Calculations on the reaction O-H* + Cu(hfac)(vtms) → O-Cu(vtms)* + Hhfac (first ligand exchange; vtms = vinyltrimethylsilane) on (0001) surface of α-Al2O3, hydroxylated with 15.3 bridging OH per nm² (periodic cell with a 1.37 nm² cross section) with rev-vdW-DF2//r2SCAN+rVV10 (remark: not checked against measurements) yield an adsorption energy before reaction (negative if bound) of -1.30 eV, a reaction energy (from the separated reactants to the separated products) of 0.71 eV, a reaction energy (from the separated reactants to the separated products, at the best site found) of 0.43 eV, a reaction energy (from the separated reactants to the adsorbed products, before desorption) of 0.03 eV and a desorption energy of the gaseous product of 0.67 eV.
Calculations on the etch step *ZrF + HF(g) → *ZrF-F + H (on 1 O), where F is shared with Zr (HF splitting its H-F bond; once the site has reacted with 1 HF) on bare (001) surface of monoclinic ZrO2 (periodic slab with a lateral area of 1.07 nm²) with rev-vdW-DF2//r2SCAN+rVV10 (remark: not checked against measurements; the surface is metastable, as it has a lower form) yield an adsorption energy before reaction (negative if bound) of -0.72 eV and a reaction energy (from the separated reactants to the product) of -2.27 eV.
Calculations on the reaction GeCl4(g) → GeCl3* + Cl* (dissociative adsorption) at the two atoms of the upper terrace's last dimer (bare Si and bare Si) on otherwise H-covered Si(001)-(2×1) with SB steps (rebonded) (4.73 nm² slab cell) with r2SCAN+rVV10 (remark: not checked against measurements) yield an adsorption energy before reaction (negative if bound) of -0.36 eV and a reaction energy (from the separated reactants to the product) of -3.18 eV.
With RPBE//r2SCAN+rVV10, we obtain for the reaction O-Co(EtCp)* + H2O → O-Co(OH)* + EtCpH (co-reactant's ligand exchange; following O-H* + Co(EtCp)2 → O-Co(EtCp)* + EtCpH; the grafted Co is bonded to one O and one OH of the surface) on α-cristobalite SiO2(101) with 4.9 single silanols per nm² (1.63 nm² cell) (remark: not checked against measurements; its electronic state is in doubt) an adsorption energy before reaction (negative if bound) of -0.67 eV.
With r2SCAN+rVV10, we obtain for the reaction O-Zr(NMe2)3* + H2O → O-Zr(NMe2)2(OH)* + HNMe2 (co-reactant's ligand exchange; following O-H* + Zr(NMe2)4 → O-Zr(NMe2)3* + HNMe2; the grafted Zr is bonded to one O and two OH of the surface) on hydroxylated hexagonal La2O3(0001) at a coverage of 10.0 OH per nm² (1.20 nm² slab cell) (remark: not checked against measurements) an adsorption energy before reaction (negative if bound) of -0.93 eV, a reaction energy (from the separated reactants to the separated products) of -0.66 eV, a reaction energy (from the separated reactants to the adsorbed products, before desorption) of -0.88 eV and a desorption energy of the gaseous product of 0.22 eV.
Calculations on the etch step (*Ge)(*GeH)2GeH + NH3(g) → (*GeH)2GeH(NH2) + *GeH (NH3 breaking the Ge-Ge back bond) on Ge(110):H (1 H per top Ge) (periodic slab with a lateral area of 1.36 nm²) with r2SCAN+rVV10 (remark: not checked against measurements) yield an adsorption energy before reaction (negative if bound) of -0.16 eV, a reaction energy (from the separated reactants to the product) of 0.86 eV and a reaction energy (from the separated reactants to the product, at the best site found) of 0.79 eV.
With HSE06-D3(BJ)//r2SCAN+rVV10, we obtain for the reaction O-H* + Si2Cl6 → O-Si(SiCl3)Cl2* + HCl (first ligand exchange; SiCl3 = trichlorosilyl) on 4H-SiC(0001), with one OH on each top Si atom (periodic cell with a 0.98 nm² cross section) (remark: not checked against measurements; on the hexagonally stacked one of this polytype's two terraces) an adsorption energy before reaction (negative if bound) of -0.62 eV, a reaction energy (from the separated reactants to the separated products) of -0.28 eV, a reaction energy (from the separated reactants to the separated products, at the best site found) of -0.41 eV, a reaction energy (from the separated reactants to the adsorbed products, before desorption) of -0.51 eV and a desorption energy of the gaseous product of 0.23 eV.
With RPBE//r2SCAN+rVV10, we obtain for the reaction N-H* + SbCl3 → N-SbCl2* + HCl (first ligand exchange) on β-Si3N4(0001) substrate with reactive-site densities of 6.0 NH2/nm² and 6.0 NH/nm² (1.50 nm² slab cell) (remark: not checked against measurements) an adsorption energy before reaction (negative if bound) of -0.08 eV, a reaction energy (from the separated reactants to the separated products) of 1.18 eV and a reaction energy (from the separated reactants to the separated products, at the best site found) of 0.75 eV.
Calculations on the reaction Ga(C2H5)3(g) → Ga(C2H5)2* + C2H5* (dissociative adsorption; Ga(C2H5)2 goes to the As atom and C2H5 to the Ga atom) at two bonded surface atoms (bare Ga and bare As) on clean (111)A surface of GaAs with 2×2 reconstruction (1.66 nm² slab cell) with r2SCAN+rVV10 (remark: not checked against measurements) yield an adsorption energy before reaction (negative if bound) of -0.89 eV and a reaction energy (from the separated reactants to the product) of -1.57 eV.
Calculations on the reaction PH3(g) → PH2* + H* (dissociative adsorption; PH2 goes to the Ga atom and H to the Bi atom) at two bonded surface atoms (bare Ga and bare Bi) on unpassivated clean GaAs(110) surface (1.35 nm² slab cell) with r2SCAN+rVV10 (remark: not checked against measurements) yield an adsorption energy before reaction (negative if bound) of -0.81 eV and a reaction energy (from the separated reactants to the product) of 0.09 eV.
With rev-vdW-DF2//r2SCAN+rVV10, we obtain for the etch step *InCl + HCl(g) → *InCl-Cl + H (on 1 As) (HCl splitting its H-Cl bond; once the site has reacted with 1 HCl) on adsorbate-free In0.5Ga0.5As(110) (periodic slab with a lateral area of 1.46 nm²) (remark: not checked against measurements; the alloy is an ordered stand-in) an adsorption energy before reaction (negative if bound) of -0.58 eV.
Calculations on the reaction O-H* + AlMe3 → O-AlMe2* + CH4 (first ligand exchange) on hydroxylated bixbyite Y2O3(111) with 3.1 bridging OH/nm² (1.94 nm² slab cell) with ωB97M-V//r2SCAN+rVV10 (remark: not checked against measurements) yield an adsorption energy before reaction (negative if bound) of -2.79 eV, a reaction energy (from the separated reactants to the separated products) of -1.94 eV, a reaction energy (from the separated reactants to the separated products, at the best site found) of -2.65 eV, a reaction energy (from the separated reactants to the adsorbed products, before desorption) of -2.15 eV and a desorption energy of the gaseous product of 0.21 eV.
With ωB97M-V//r2SCAN+rVV10 with a CCSD(T) cluster correction, we obtain for the reaction H(g) + CH3* → CH2* + H2(g) (abstraction by a radical) at a surface C atom on diamond (110) (H-terminated apart from the reacting site) (C-H at a neighbouring site, 1.07 nm² periodic surface cell) (remark: not checked against measurements) an adsorption energy before reaction (negative if bound) of 0.02 eV, a reaction energy (from the separated reactants to the separated products) of -0.42 eV, a reaction energy (from the separated reactants to the adsorbed products, before desorption) of -0.49 eV and a desorption energy of the gaseous product of 0.07 eV.
With RPBE//r2SCAN+rVV10, we obtain for the ligand transfer Cl* + HBr → Br* + HCl, which hands Br to a top Hf atom (originally bonded to 4 O and 3 Cl) on chlorinated monoclinic HfO2(-111), with 9.2 Cl per nm² (1.31 nm² cell) (remark: not checked against measurements; includes the strain of a crowded layer) an adsorption energy before reaction (negative if bound) of 0.04 eV.
Calculations on the ligand transfer Cl* + Zn(C2H5)2 → C2H5* + ZnCl(C2H5), which hands C2H5 to a top Ga atom (originally bonded to 3 N and 2 Cl) on 3/4-ML Cl-covered GaN(0001) (ML = one Cl per top Ga) (lateral cell area of 1.05 nm²) with RPBE//r2SCAN+rVV10 (remark: not checked against measurements; the polar slab has an unscreened field) yield an adsorption energy before reaction (negative if bound) of 1.25 eV and a reaction energy (from the separated reactants to the adsorbed products, before desorption) of 1.18 eV.
Calculations on the reaction O-H* + Ta(NtBu)(NEt2)3 → O-Ta(NtBu)(NEt2)2* + HNEt2 (first ligand exchange) on amorphous Ta2O5 with 4.7 OH/nm² (1.27 nm² slab cell) with RPBE//r2SCAN+rVV10 (remark: not checked against measurements; one patch of a glass that a learned potential made) yield an adsorption energy before reaction (negative if bound) of 0.53 eV, a reaction energy (from the separated reactants to the separated products) of -1.04 eV, a reaction energy (from the separated reactants to the separated products, at the best site found) of -0.42 eV, a reaction energy (from the separated reactants to the adsorbed products, before desorption) of -0.22 eV and a desorption energy of the gaseous product of -0.82 eV.
Calculations on the reaction B2H6 → H* + B2H5* (dissociative adsorption) on clean (100) surface of TiN (1.16 nm² slab cell) with r2SCAN+rVV10 (remark: not checked against measurements) yield an adsorption energy before reaction (negative if bound) of -0.53 eV and a reaction energy (from the separated reactants to the product) of 0.57 eV.
Calculations on the reaction AlCl3(g) → AlCl2* + Cl* (dissociative adsorption; AlCl2 goes to the N rest atom and Cl to the In adatom) at an adatom and the nearest rest atom (bare In and bare N) on 2×2 In adatom structure of clean InN(000-1) (1.30 nm² slab cell) with HSE06-D3(BJ)//r2SCAN+rVV10 (remark: not checked against measurements) yield an adsorption energy before reaction (negative if bound) of -4.84 eV and a reaction energy (from the separated reactants to the product) of -5.01 eV.
Calculations on the reaction O-GaMe2* + O → O-GaOMe* + Me (ligand's substitution by a radical; following O-H* + GaMe3 → O-GaMe2* + CH4; the grafted Ga is bonded to one O and one OH of the surface) on β-Ga2O3(010), hydroxylated, terminal OH 5.8 nm⁻², bridging OH 5.8 nm⁻² (1.37 nm² slab cell) with HSE06-D3(BJ)//r2SCAN+rVV10 (remark: not checked against measurements) yield an adsorption energy before reaction (negative if bound) of -0.32 eV, a reaction energy (from the separated reactants to the separated products) of -1.40 eV, a reaction energy (from the separated reactants to the adsorbed products, before desorption) of -1.63 eV and a desorption energy of the gaseous product of 0.23 eV.
With rev-vdW-DF2//r2SCAN+rVV10, we obtain for the reaction OH* + H2S → SH* + H2O (surface group's replacement) on hydroxylated rutile SnO2(110) (4.7 terminal OH nm⁻², 4.7 bridging OH nm⁻²) (1.29 nm² slab cell) (remark: not checked against measurements; sensitive to the slab's thickness) an adsorption energy before reaction (negative if bound) of -0.36 eV, a reaction energy (from the separated reactants to the separated products) of -0.14 eV, a reaction energy (from the separated reactants to the adsorbed products, before desorption) of -0.39 eV and a desorption energy of the gaseous product of 0.25 eV.
Calculations on the reaction N2H4 → NH2* + NH2* (dissociative adsorption) on bare Cu(100) surface (1.01 nm² slab cell) with RPBE//r2SCAN+rVV10 (remark: not checked against measurements) yield an adsorption energy before reaction (negative if bound) of -0.20 eV and a reaction energy (from the separated reactants to the product) of -1.48 eV.
With HSE06-D3(BJ)//r2SCAN+rVV10 with a ωB97M-V cluster correction, we obtain for the reaction Ge2H6(g) → Ge2H5* + H* (dissociative adsorption; Ge2H5 goes to the Ge atom and H to the Sn atom) at the two atoms of one dimer (bare Ge and bare Sn) on otherwise H-passivated Ge(001)-2×1 surface (2.56 nm² slab cell) (remark: not checked against measurements) an adsorption energy before reaction (negative if bound) of -0.67 eV and a reaction energy (from the separated reactants to the product) of -1.68 eV.
With HSE06-D3(BJ)//r2SCAN+rVV10, we obtain for the reaction AsH2C(CH3)3(g) → AsHC(CH3)3* + H* (dissociative adsorption; AsHC(CH3)3 goes to the Ga atom and H to the P atom) at two bonded surface atoms (bare Ga and bare P) on pristine (110) facet of GaP (periodic cell with a 1.25 nm² cross section) (remark: not checked against measurements) an adsorption energy before reaction (negative if bound) of -1.31 eV and a reaction energy (from the separated reactants to the product) of -1.33 eV.
With RPBE//r2SCAN+rVV10, we obtain for the ligand transfer F* + GaCl3 → Cl* + GaFCl2, which hands Cl to a top In atom (originally bonded to 3 O and 3 F) on fluorine-terminated bixbyite-type In2O3(111) with a F surface density of 3.4 nm⁻² (lateral cell area of 1.78 nm²) (remark: not checked against measurements; the reagent may bind far more strongly at the surface's O) an adsorption energy before reaction (negative if bound) of -0.73 eV.
With HSE06-D3(BJ)//r2SCAN+rVV10, we obtain for the reaction AsH3(g) + CH3* → AsH2* + CH4(g) (exchange with a surface group; the molecule's H atom bonds to the surface group's C atom, and the rest of the molecule stays on the surface) at a surface Al atom on otherwise bare AlSb(110) (Sb-H at a neighbouring site, 1.61 nm² periodic surface cell) (remark: not checked against measurements) an adsorption energy before reaction (negative if bound) of -1.10 eV, a reaction energy (from the separated reactants to the separated products) of -0.93 eV, a reaction energy (from the separated reactants to the adsorbed products, before desorption) of -1.22 eV and a desorption energy of the gaseous product of 0.29 eV.
With HSE06-D3(BJ)//r2SCAN+rVV10, we obtain for the reaction N2H4(g) → N2H3* + H* (dissociative adsorption; N2H3 goes to the Al adatom and H to the N rest atom) at an adatom and the nearest rest atom (bare Al and bare N) on 2×2 Al adatom structure of clean AlN(000-1) (1.00 nm² slab cell) (remark: not checked against measurements) an adsorption energy before reaction (negative if bound) of -2.25 eV and a reaction energy (from the separated reactants to the product) of -3.24 eV.
With ωB97M-V//r2SCAN+rVV10, we obtain for the ligand transfer F* + In(CH3)3 → CH3* + InF(CH3)2, which hands CH3 to a top Zr atom (originally bonded to 6 F) on (-111) surface of β-ZrF4 (lateral cell area of 1.80 nm²) (remark: not checked against measurements; a ligand has nearly transferred in the adsorbed state) an adsorption energy before reaction (negative if bound) of -0.78 eV.
Calculations on the reaction H2O → OH* + H* (dissociative adsorption) on bare wurtzite ZnO(10-10) (periodic cell with a 1.34 nm² cross section) with r2SCAN+rVV10 (remark: not checked against measurements) yield an adsorption energy before reaction (negative if bound) of -1.30 eV and a reaction energy (from the separated reactants to the product) of -1.32 eV.
Calculations on the etch step (*Si)2SiCl2 + Cl(g) → (*Si)SiCl3 + *Si• (Cl• breaking the Si-Si back bond; once the site has reacted with 1 Cl2) on (100)-(2×1) Si0.5Ge0.5 with one Cl on each dimer atom (initial-state d(Si–Cl) = 2.04, 2.06 Å, d(Si–Si) = 2.33, 2.34 Å, 1.22 nm² surface cell) with RPBE//r2SCAN+rVV10 (remark: not checked against measurements; includes the strain of a crowded layer; one random arrangement of the alloy; without the halogen atom's spin-orbit coupling) yield an adsorption energy before reaction (negative if bound) of 0.14 eV.